Calculated properties

bimolecular gas-phase exchange ReF₆ + TiCl₄ → ReClF₅ + TiCl₃F
functional: PW6B95-D3(BJ)//ωB97X-D3(BJ)
remark: not checked against measurements; strong spin-orbit coupling is left out
ΔH≠ at T = 298 K, doublet spin surface, step 2 of 2, relative to separated reactants: 43.6 kJ/mol

gaseous TaCl, name: tantalum monochloride
functional: binary-encounter-Bethe (BEB) theory on G0W0 levels//ωB97X-D3(BJ)
remark: not checked against measurements; a ground state's spin is unsure
electron-impact TICS at 50 eV: 10.4 Å²
electron-impact TICS at 70 eV: 10.3 Å²
electron-impact TICS at 100 eV: 9.50 Å²
electron-impact TICS at 200 eV: 7.09 Å²
electron-impact TICS at 500 eV: 4.00 Å²
electron-impact TICS at 1000 eV: 2.38 Å²